First-principles data

Q: What does r2SCAN+rVV10 give for SbTe2 in P-3m1?
A: The current spin polarization (I_maj − I_min)/(I_maj + I_min) is 0.00 %, the Fermi velocity (RMS average) is 6.37 10⁵ m/s, the smallest principal plasma frequency is 4.87 eV, the ρ0λ is 14.7 10⁻¹⁶ Ω m², the best-axis resistivity scaling figure of merit ρ0 × λ is 13.4 10⁻¹⁶ Ω m² and the resistivity–mean free path product along the least favorable axis is 15.4 10⁻¹⁶ Ω m².

Q: What does DFT-r2SCAN give for L12 Cu3Au in Pm-3m?
A: The current spin polarization (I_maj − I_min)/(I_maj + I_min) is 0.00 %, the smallest principal plasma frequency is 7.58 eV, the ħω_p (largest principal component) is 7.58 eV, the ρ0λ is 9.4 10⁻¹⁶ Ω m², the best-axis resistivity scaling figure of merit ρ0 × λ is 9.4 10⁻¹⁶ Ω m² and the resistivity–mean free path product along the least favorable axis is 9.4 10⁻¹⁶ Ω m².

Q: What does r2SCAN+rVV10 give for Sc₂HfSe₄ in No. 65?
A: The current spin polarization (I_maj − I_min)/(I_maj + I_min) is 0.00 %, the Fermi velocity (RMS average) is 5.20 10⁵ m/s, the smallest principal plasma frequency is 3.48 eV, the ρ0λ is 18.5 10⁻¹⁶ Ω m², the best-axis resistivity scaling figure of merit ρ0 × λ is 16.2 10⁻¹⁶ Ω m² and the resistivity–mean free path product along the least favorable axis is 22.1 10⁻¹⁶ Ω m².

Task: estimate the r2SCAN+rVV10 result for CdI2-type HfTe₂.
Answer: current spin polarization (I_maj − I_min)/(I_maj + I_min) 0.00 %, Fermi velocity (RMS average) 3.62 10⁵ m/s, smallest principal plasma frequency 0.51 eV, ρ0λ 146.5 10⁻¹⁶ Ω m², best-axis resistivity scaling figure of merit ρ0 × λ 109.1 10⁻¹⁶ Ω m² and resistivity–mean free path product along the least favorable axis 464.7 10⁻¹⁶ Ω m²

Task: estimate the DFT-r2SCAN result for Y₃N₂ in No. 166.
Answer: current spin polarization (I_maj − I_min)/(I_maj + I_min) 0.00 %, smallest principal plasma frequency 1.45 eV, ħω_p (largest principal component) 3.38 eV, ρ0λ 22.0 10⁻¹⁶ Ω m², best-axis resistivity scaling figure of merit ρ0 × λ 16.0 10⁻¹⁶ Ω m² and resistivity–mean free path product along the least favorable axis 91.8 10⁻¹⁶ Ω m²

Q: What does DFT-r2SCAN give for MgTi₄C₃ in No. 166?
A: The current spin polarization (I_maj − I_min)/(I_maj + I_min) is 0.00 %, the smallest principal plasma frequency is 2.25 eV, the ħω_p (largest principal component) is 2.80 eV, the ρ0λ is 22.7 10⁻¹⁶ Ω m², the best-axis resistivity scaling figure of merit ρ0 × λ is 19.4 10⁻¹⁶ Ω m² and the resistivity–mean free path product along the least favorable axis is 34.3 10⁻¹⁶ Ω m².

Q: What does DFT-r2SCAN give for NaZr₃N₄ in No. 166?
A: The current spin polarization (I_maj − I_min)/(I_maj + I_min) is 0.00 %, the smallest principal plasma frequency is 0.73 eV, the ħω_p (largest principal component) is 3.83 eV, the ρ0λ is 26.3 10⁻¹⁶ Ω m², the best-axis resistivity scaling figure of merit ρ0 × λ is 17.8 10⁻¹⁶ Ω m² and the resistivity–mean free path product along the least favorable axis is 486.1 10⁻¹⁶ Ω m².

Task: estimate the DFT-r2SCAN result for BiGe₄Te₅ in No. 166.
Answer: current spin polarization (I_maj − I_min)/(I_maj + I_min) 0.00 %, smallest principal plasma frequency 4.35 eV, ħω_p (largest principal component) 5.74 eV, ρ0λ 17.4 10⁻¹⁶ Ω m², best-axis resistivity scaling figure of merit ρ0 × λ 13.2 10⁻¹⁶ Ω m² and resistivity–mean free path product along the least favorable axis 20.7 10⁻¹⁶ Ω m²

Task: estimate the r2SCAN+rVV10 result for CsSn₂Bi₂ in No. 139.
Answer: current spin polarization (I_maj − I_min)/(I_maj + I_min) 0.00 %, Fermi velocity (RMS average) 9.02 10⁵ m/s, smallest principal plasma frequency 1.49 eV, ρ0λ 22.6 10⁻¹⁶ Ω m², best-axis resistivity scaling figure of merit ρ0 × λ 15.9 10⁻¹⁶ Ω m² and resistivity–mean free path product along the least favorable axis 144.3 10⁻¹⁶ Ω m²

Q: What does r2SCAN+rVV10 give for BaAg₆Ge₂ in No. 123?
A: The current spin polarization (I_maj − I_min)/(I_maj + I_min) is 0.00 %, the Fermi velocity (RMS average) is 8.39 10⁵ m/s, the smallest principal plasma frequency is 4.97 eV, the ρ0λ is 16.5 10⁻¹⁶ Ω m², the best-axis resistivity scaling figure of merit ρ0 × λ is 16.2 10⁻¹⁶ Ω m² and the resistivity–mean free path product along the least favorable axis is 16.7 10⁻¹⁶ Ω m².

Q: What does DFT-r2SCAN give for TiCo₄Al₃ in No. 139?
A: The current spin polarization (I_maj − I_min)/(I_maj + I_min) is 0.00 %, the smallest principal plasma frequency is 0.77 eV, the ħω_p (largest principal component) is 4.74 eV, the ρ0λ is 17.3 10⁻¹⁶ Ω m², the best-axis resistivity scaling figure of merit ρ0 × λ is 11.7 10⁻¹⁶ Ω m² and the resistivity–mean free path product along the least favorable axis is 379.4 10⁻¹⁶ Ω m².

Q: What does DFT-r2SCAN give for LaAg8Al4 in I4/mmm?
A: The current spin polarization (I_maj − I_min)/(I_maj + I_min) is 0.00 %, the smallest principal plasma frequency is 4.38 eV, the ħω_p (largest principal component) is 4.80 eV, the ρ0λ is 16.2 10⁻¹⁶ Ω m², the best-axis resistivity scaling figure of merit ρ0 × λ is 14.2 10⁻¹⁶ Ω m² and the resistivity–mean free path product along the least favorable axis is 17.3 10⁻¹⁶ Ω m².